{"compound": "Ca1 Mg3 Pd1", "space_group": "Cmmm, orthorhombic", "method": "DFT (r2SCAN)", "quadrupole coupling size (Pd) [MHz]": 66.5, "highest NQR line (Pd) [MHz]": 19.9}